{"formula": "orthorhombic O₄Ti₂V", "sg": "No. 43", "case": "u: 8.0, double counting: following, kelvin: 600, wavelength: 365", "xc": "r2SCAN+DMFT at 600 K with U = 8 eV and with a U on the anions", "remark": "as a metal, which may be false", "paramagnetic gap from the DMFT optics calculation [eV]": 0.0, "DMFT reflectance at 365 nm [%]": 8, "DMFT absorption coefficient at 365 nm [per μm]": 11.8, "DMFT optical spectral weight below 0.5 eV relative to band theory [%]": 31, "solar absorptance αs of the smooth metallic surface (DMFT) [%]": 84, "DMFT-calculated visible light transmission (VLT) through a 10 nm metal layer [%]": 84}
{"formula": "tetragonal Fe₄Ni₅", "sg": "No. 123", "case": "double counting: fixed, bands: r2scan, kelvin: 600, wavelength: 5000", "xc": "r2SCAN+DMFT at 600 K with a fixed double counting", "paramagnetic gap from the DMFT optics calculation [eV]": 0.0, "DMFT reflectance at 5000 nm [%]": 87, "DMFT absorption coefficient at 5000 nm [per μm]": 35.0, "DMFT optical spectral weight below 0.5 eV relative to band theory [%]": 56, "α_sol (flat surface, DMFT) [%]": 28.4, "DMFT-calculated visible light transmission (VLT) through a 10 nm metal layer [%]": 22}
{"formula": "rhombohedral Co₄Fe₅Ge", "sg": "No. 166", "case": "double counting: fixed, bands: r2scan, kelvin: 600, wavelength: 5000", "xc": "r2SCAN+DMFT at 600 K with a fixed double counting", "paramagnetic gap from the DMFT optics calculation [eV]": 0.0, "DMFT reflectance at 5000 nm [%]": 83, "DMFT absorption coefficient at 5000 nm [per μm]": 27.4, "DMFT optical spectral weight below 0.5 eV relative to band theory [%]": 55, "α_sol (flat surface, DMFT) [%]": 33.3, "DMFT-calculated visible light transmission (VLT) through a 10 nm metal layer [%]": 20}
{"formula": "monoclinic LaNiO₆RuSr", "sg": "No. 7", "case": "j: 0.93, double counting: following, bands: r2scan, kelvin: 600, wavelength: 633", "xc": "r2SCAN+DMFT at 600 K with J = 0.93 eV and no U on the anions", "paramagnetic gap from the DMFT optics calculation [eV]": 1.2, "DMFT reflectance at 633 nm [%]": 18, "DMFT absorption coefficient at 633 nm [per μm]": 3.7, "photon energy at which an insulator's DMFT absorption coefficient reaches 5 μm⁻¹ [eV]": 1.4, "DMFT solar absorptance of an insulating film 200 nm thick [%]": 50}
{"formula": "triclinic Fe₇O₂₀P₄", "sg": "No. 2", "case": "u: 5.5, double counting: following, bands: pbesol, kelvin: 600, wavelength: 633", "xc": "PBEsol+DMFT at 600 K with U = 5.5 eV and no U on the anions", "remark": "with a gap that is probably too wide", "paramagnetic gap from the DMFT optics calculation [eV]": 2.3, "DMFT reflectance at 633 nm [%]": 10, "DMFT absorption coefficient at 633 nm [per μm]": 0.0, "photon energy at which an insulator's DMFT absorption coefficient reaches 5 μm⁻¹ [eV]": 3.5, "DMFT solar absorptance of an insulating film 200 nm thick [%]": 10}
{"formula": "rhombohedral MgO₄Ti₂", "sg": "No. 160", "case": "double counting: following, bands: pbesol, kelvin: 600, wavelength: 5000", "xc": "PBEsol+DMFT at 600 K with no U on the anions", "paramagnetic gap from the DMFT optics calculation [eV]": 0.0, "DMFT reflectance at 5000 nm [%]": 86, "DMFT absorption coefficient at 5000 nm [per μm]": 22.1, "DMFT optical spectral weight below 0.5 eV relative to band theory [%]": 76, "solar absorptance αs of the smooth metallic surface (DMFT) [%]": 73.7, "DMFT-calculated visible light transmission (VLT) through a 10 nm metal layer [%]": 91}
{"formula": "tetragonal cupric chromite", "sg": "No. 141", "case": "double counting: fixed, kelvin: 600, wavelength: 200", "xc": "r2SCAN+DMFT at 600 K with no U on the anions and a fixed double counting", "remark": "as a metal, which may be false", "paramagnetic gap from the DMFT optics calculation [eV]": 0.0}
{"formula": "trigonal Al₂Fe₃Ge", "sg": "No. 164", "case": "double counting: fixed, bands: r2scan, kelvin: 600, wavelength: 5000", "xc": "r2SCAN+DMFT at 600 K with a fixed double counting", "paramagnetic gap from the DMFT optics calculation [eV]": 0.0, "DMFT reflectance at 5000 nm [%]": 93, "DMFT absorption coefficient at 5000 nm [per μm]": 40.2, "DMFT optical spectral weight below 0.5 eV relative to band theory [%]": 75, "α_sol (flat surface, DMFT) [%]": 49.3, "DMFT-calculated visible light transmission (VLT) through a 10 nm metal layer [%]": 38}
{"formula": "TaMn3", "sg": "Fm-3m", "case": "double counting: fixed, bands: r2scan, kelvin: 600, wavelength: 5000", "xc": "r2SCAN+DMFT at 600 K with a fixed double counting", "paramagnetic gap from the DMFT optics calculation [eV]": 0.0, "DMFT reflectance at 5000 nm [%]": 87, "DMFT absorption coefficient at 5000 nm [per μm]": 34.2, "DMFT optical spectral weight below 0.5 eV relative to band theory [%]": 79, "α_sol (flat surface, DMFT) [%]": 35.9, "DMFT-calculated visible light transmission (VLT) through a 10 nm metal layer [%]": 19}
{"formula": "tetragonal FeLaMnSi₂", "sg": "No. 129", "case": "double counting: fixed, bands: r2scan, kelvin: 600, wavelength: 5000", "xc": "r2SCAN+DMFT at 600 K with a fixed double counting", "paramagnetic gap from the DMFT optics calculation [eV]": 0.0, "DMFT reflectance at 5000 nm [%]": 79, "DMFT absorption coefficient at 5000 nm [per μm]": 21.5, "DMFT optical spectral weight below 0.5 eV relative to band theory [%]": 66, "α_sol (flat surface, DMFT) [%]": 49.4, "DMFT-calculated visible light transmission (VLT) through a 10 nm metal layer [%]": 31}
{"formula": "tetragonal Fe₅Ni₇", "sg": "No. 123", "case": "double counting: fixed, bands: r2scan, kelvin: 600, wavelength: 5000", "xc": "r2SCAN+DMFT at 600 K with a fixed double counting", "paramagnetic gap from the DMFT optics calculation [eV]": 0.0, "DMFT reflectance at 5000 nm [%]": 87, "DMFT absorption coefficient at 5000 nm [per μm]": 35.3, "DMFT optical spectral weight below 0.5 eV relative to band theory [%]": 58, "α_sol (flat surface, DMFT) [%]": 28.4, "DMFT-calculated visible light transmission (VLT) through a 10 nm metal layer [%]": 23}
{"formula": "orthorhombic Co₂Fe₂HoMg", "sg": "No. 44", "case": "double counting: fixed, bands: r2scan, kelvin: 600, wavelength: 5000", "xc": "r2SCAN+DMFT at 600 K with a fixed double counting", "remark": "4f levels left out", "paramagnetic gap from the DMFT optics calculation [eV]": 0.0, "DMFT reflectance at 5000 nm [%]": 85, "DMFT absorption coefficient at 5000 nm [per μm]": 29.8, "DMFT optical spectral weight below 0.5 eV relative to band theory [%]": 98, "α_sol (flat surface, DMFT) [%]": 36.8, "DMFT-calculated visible light transmission (VLT) through a 10 nm metal layer [%]": 27}
{"formula": "tetragonal N₄ScTi₄", "sg": "No. 87", "case": "double counting: following, bands: r2scan, kelvin: 600, wavelength: 633", "xc": "r2SCAN+DMFT at 600 K with no U on the anions", "paramagnetic gap from the DMFT optics calculation [eV]": 0.0, "DMFT reflectance at 633 nm [%]": 63, "DMFT absorption coefficient at 633 nm [per μm]": 72.1, "DMFT optical spectral weight below 0.5 eV relative to band theory [%]": 96, "solar absorptance αs of the smooth metallic surface (DMFT) [%]": 38, "daylight transmittance at a film thickness of 10 nm from dynamical mean-field theory [%]": 33.7}
{"formula": "MnOs", "sg": "P-6m2", "case": "j: 1.2, double counting: fixed, bands: r2scan, kelvin: 600, wavelength: 5000", "xc": "r2SCAN+DMFT at 600 K with J = 1.2 eV and a fixed double counting", "paramagnetic gap from the DMFT optics calculation [eV]": 0.0, "DMFT reflectance at 5000 nm [%]": 89, "DMFT absorption coefficient at 5000 nm [per μm]": 42.2, "DMFT optical spectral weight below 0.5 eV relative to band theory [%]": 73, "solar absorptance αs of the smooth metallic surface (DMFT) [%]": 33, "DMFT-calculated visible light transmission (VLT) through a 10 nm metal layer [%]": 15}
{"formula": "MnCo3Si4", "sg": "R3", "case": "double counting: fixed, bands: pbesol, kelvin: 600, wavelength: 5000", "xc": "PBEsol+DMFT at 600 K with a fixed double counting", "paramagnetic gap from the DMFT optics calculation [eV]": 0.0, "DMFT reflectance at 5000 nm [%]": 75, "DMFT absorption coefficient at 5000 nm [per μm]": 19.1, "DMFT optical spectral weight below 0.5 eV relative to band theory [%]": 90, "solar absorptance αs of the smooth metallic surface (DMFT) [%]": 53, "DMFT-calculated visible light transmission (VLT) through a 10 nm metal layer [%]": 28}